Simulation summary

Crystal; Symmetry; System; Method; Work function [eV]
Ti3Rh2Pd; P4/mmm; (110) surface, 8.2 Å film; DFT (r2SCAN); 4.20
tetragonal MgAg2Cu; I-4m2; (100)-oriented surface, d_slab = 7.9 Å; DFT (PBEsol); 4.06
TaW3; -; (010)-cut slab, ≈9-Å-thick layer, film plane {110} in the underlying cubic frame, outermost Ta exchanged for Ti; hybrid DFT (HSE06); 4.78
tetragonal Y3Cu; P4/mmm; (110)-oriented surface, d_slab = 4.9 Å; r²SCAN+SOC; 2.84